Calculated properties

formula	space group	functional	result
Ag2ZnGa	Imm2	r²SCAN	resistivity times mean free path along worst axis 10.4 ×10⁻¹⁶ Ω m²
Bi₂NiPdO₆	P2₁/c	r²SCAN+U	bulk over shear modulus 1.88; longitudinal sound speed 4.55 km/s; transverse sound speed 2.54 km/s; mean sound speed 2.83 km/s; Debye temperature 365 K; minimum lattice thermal conductivity 1.0 W/(m K)
TiNbPd	P4/nmm	r²SCAN	unscreened plasma energy of free electrons 4.12 eV; least unscreened plasma energy over polarisations 3.29 eV; lowest plasmon 11.49 eV; plasmonic quality −ε1/ε2 at 633 nm 0.09; sunlight absorbed by an opaque piece 36 %; daylight through a 10 nm film 17 %
EuHg₂	P6/mmm	r²SCAN	bulk modulus 42 GPa
NiCoSe₄	P2/m	r²SCAN+rVV10	mean Bader charge (Ni) 0.47 e; mean Bader charge (Co) 0.54 e; mean Bader charge (Se) -0.25 e
Mn3FeCr2(PO4)6	P1	r²SCAN+U	largest spin moment within a sphere 3.94 μB
Cu₅Al	Amm2	r²SCAN	states at the Fermi level per eV per atom of its element (Cu 3d) 0.086; states at the Fermi level per eV per atom of its element (Al 3p) 0.35
K₂RhO₃	P6₃/mcm	r²SCAN	net moment 0.00 μB/atom
Ag₂ZnAl	P2/m	r²SCAN	nearest neighbours (Ag–Al) 2.79 Å; nearest neighbours (Ag–Zn) 2.79 Å
V₂CSb	R3̄m	r²SCAN	plasma frequency 3.99 eV; rms Fermi velocity 4.84 ×10⁵ m/s; resistivity times mean free path 15.4 ×10⁻¹⁶ Ω m²; lowest plasma frequency 1.67 eV; highest plasma frequency 4.74 eV; resistivity times mean free path along best axis 11.0 ×10⁻¹⁶ Ω m²
C₁₂H₁₀FN₃O	P2₁	r²SCAN+rVV10	energy above hull 362 meV/atom; cohesive energy 5.02 eV/atom; density 1.50 g/cm³
CaCo	R3̄m	r²SCAN+rVV10	mean Bader charge (Ca) 1.00 e; mean Bader charge (Co) -1.00 e
NH4B3H8	Cmcm	r²SCAN+rVV10	distance to the next valence band 0.00 eV
Sr₂Zr₃O₈	C2/m	r²SCAN	mean Bader charge (Sr) 1.65 e; mean Bader charge (Zr) 2.62 e; mean Bader charge (O) -1.39 e
Sr₂Ir₃PdAs₄	P4̄m2	r²SCAN	electrons per atom (filled shells, Ir 5d) 8.1; band centre from the Fermi level (filled shells, Ir 5d) -2.95 eV; electrons per atom (filled shells, Pd 4d) 9.3; band centre from the Fermi level (filled shells, Pd 4d) -3.45 eV; electrons per atom (filled shells, As 4s) 1.7; band centre from the Fermi level (filled shells, As 4s) -11.98 eV
Ti₂MnIr	Fm3̄m	r²SCAN	interband ε2 (3 eV) 29; interband ε2 (5 eV) 14